Crystal & Symmetry & System & Theory & Remark & Result \\
\hline
NiAs-type IrSb & - & r2SCAN-relaxed structure & r2SCAN & the lattice has imaginary phonons at 295 K in one or more functionals & ballistic conductance per unit area across the (0001) plane 0.807 ×10¹⁵ S/m²; ballistic conductance per unit area across the (10$\bar{1}$0) plane 0.788 ×10¹⁵ S/m²; ballistic conductance per unit area across the (11$\bar{2}$0) plane 0.762 ×10¹⁵ S/m²; ballistic conductance per unit area across the (10$\bar{1}$1) plane 0.764 ×10¹⁵ S/m² \\
LaIn3 & Pm-3m & r2SCAN structure & r²SCAN + SOC & - & ballistic conductance per unit area across the (001) plane 0.592 ×10¹⁵ S/m²; ballistic conductance per unit area across the (110) plane 0.596 ×10¹⁵ S/m²; ballistic conductance per unit area across the (111) plane 0.583 ×10¹⁵ S/m² \\